First-principles data

Crystal  Space group  Case  Theory  Remark  Result
Ac₄Cu₄O₄SeS₃  I4mm  -  r2SCAN  -  harmonic mean of the directional hole effective masses 0.804 m0
B-type scandia  C2/m  vanadium substitutional on Sc (site 3 of 3), 1 out of 12  WC  -  total spin moment ms of the cell 2 Bohr magnetons; maximum site-projected spin moment 1.396 Bohr magnetons
Ba₃PbSn₂O₉  P3̄m1  -  vdW-DF-cx  -  calculated highest occupied to lowest unoccupied eigenvalue gap 0.000 eV
Y₃Se₂(101̄1) surface  R3̄c  14.2 Å thick  PBEsol  -  DOS near EF (about ±0.2 eV) 0.784 states/eV per atom
Y₆VO₁₂  R3̄  neutral interstitial Li (Liᵢ), 38-atom simulation cell  BLYP+U  -  DOS near EF (about ±0.4 eV) 0.517 states/eV per atom
Ba₂PdGe  -  (112̄0) surface slab, ~9 Å thick, indexed on the ordered crystal's axes  GAM  -  work function 2.70 eV
TiRuIrAl  -  (110) film, about 11 Å thick, with Tl for the outermost Al  SG4  -  work function 4.23 eV
Li3SbNi2O6  C2/m  (010) surface, 13.4 Å film  HSE06  -  ionization energy 6.13 eV
Mg₇ScRh₂Ag₆  I4mm  -  PET-MAD-S 1.6 (machine-learned potential)  -  speed of sound (shear waves, polycrystal) 2.426 km/s; elastic Debye temperature θD 311.8 K
Mg₂CdZnSe₄  Cm  neutral Se vacancy defect (VSe) (next to 1 Cd, 2 Mg and 1 Zn), 32-atom simulation cell  evGW0@r2SCAN  -  calculated largest Eg near the Fermi energy 2.510 eV; calculated highest occupied to lowest unoccupied eigenvalue gap 2.510 eV
TaIr4Al5  P4/mmm  -  HSE06  -  calculated energy band gap 0.00 eV
La₂Zn₇Ga  P4̄m2  neutral Zn vacancy defect (VZn) (site 3 of 5), 30-atom simulation cell  r2SCAN  -  average displacement of first-nearest-neighbor atoms away from the defect site -0.011 Å; maximum atomic displacement in the host lattice 0.235 Å
Zn₄Al  -  (101̄1) surface slab, thickness ≈ 10 Å, indexed as {733} in the underlying cubic cell  r2SCAN  doubtful  DOS near EF (about ±0.2 eV) 0.294 states/eV per atom
Mg₅Au₃  P6₃/mcm  Li substitutional on Mg (LiMg) (8-fold site), 1 out of 20  rev-vdW-DF2  doubtful  DOS near EF (about ±0.4 eV) 0.318 states/eV per atom
ScFeGe  P4/nmm  neutral Sc vacancy defect (VSc), 24-atom simulation cell  r2SCAN  -  DOS near EF (about ±0.4 eV) 0.536 states/eV per atom; spin polarisation near the Fermi level -22.35 %; total spin moment ms of the cell 22.94 Bohr magnetons; maximum site-projected spin moment 2.907 Bohr magnetons
MnSn₂O₂Cl₂  C2/m  two-dimensional (2D) nanosheet, 1-layer slab  HSE06  not the ground state  calculated energy band gap 3.14 eV
CoGa₂Al₆(001) surface  Immm  12.5 Å thick  r2SCAN  -  surface energy 0.98 J m-2
MgZn₃SeTe₃(010) surface  Cm  8.5 Å thick  HSE06  -  mean nearest-neighbor separation 2.541 Å; film thickness measured between the outermost atomic centers 7.192 Å; minimum atomic pair distance r_min 2.389 Å
rhombohedral arsenic tritelluride  -  Cr substitutional on Te (CrTe) (3-fold site), 1 out of 21  PBEsol  doubtful: it includes the strain energy of another functional's geometry  substitution energy 1.65 eV
LaNi₂BiSb(100) surface  P4/nmm  9.1 Å thick  MS-PBEl  doubtful: it includes the strain energy of another functional's geometry  surface energy 0.77 J m-2
Sc₂Mn₂Ga₂C(010) surface  C2/m  4.9 Å thick  HSE06  -  calculated energy band gap 0.00 eV
LaYNiCu(010) surface  Amm2  3.8 Å thick  HSE06  doubtful: it includes the strain energy of another functional's geometry  surface energy 1.01 J m-2
ScRhCuAl  F4̄3m  -  HSEsol  -  DOS near EF (about ±0.4 eV) 0.429 states/eV per atom
CaBiO2Cl  P21/m  -  LAK  -  calculated energy band gap 4.08 eV
VNbMo2O10  P4mm  neutral Mo vacancy, 28-atom cell  HISS  -  total spin moment ms of the cell 2 Bohr magnetons; maximum site-projected spin moment 0.437 Bohr magnetons
ordered GaTe₀.₅Se₀.₅  P6₃mc  two-dimensional (2D) nanosheet, 3 layers thick  HSE06+D3  -  mean nearest-neighbor separation 2.508 Å; thickness between the outermost atoms 21.81 Å; mean layer spacing 8.476 Å
Magnéli phase Ti₆O₁₁  -  Cl substitutional on O (ClO) (site 3 of 11), 1 out of 22  MS-PBEl  -  DOS near EF (about ±0.4 eV) 0.297 states/eV per atom; spin polarisation near the Fermi level 59.40 %; total spin moment ms of the cell 4.997 Bohr magnetons; maximum site-projected spin moment 0.637 Bohr magnetons
Co₃Ni(100) surface  Pmmn  7.9 Å thick  mBEEF  -  DOS near EF (about ±0.2 eV) 0.711 states/eV per atom; spin polarisation near the Fermi level -64.15 %; maximum site-projected spin moment 1.868 Bohr magnetons
Hf₃RhCoCuAl₃  P6̄  -  PBEsol  -  calculated energy band gap 0.00 eV
Ca₂Ir₄ZnGa₃  P4̄m2  neutral interstitial H (Hᵢ), 40-atom cell, chemical potentials of the pure elements  mBEEF  doubtful: it includes the strain energy of another functional's geometry  formation energy E_f 0.01 eV
Li₃Ta₂NbCo₃Al₃  Imm2  -  HSE06  -  formation energy from the elements -0.23 eV atom⁻¹
ZrMoSi4C6  Pmm2  -  r2SCAN+SOC  -  DOS near EF (about ±0.4 eV) 0.182 states/eV per atom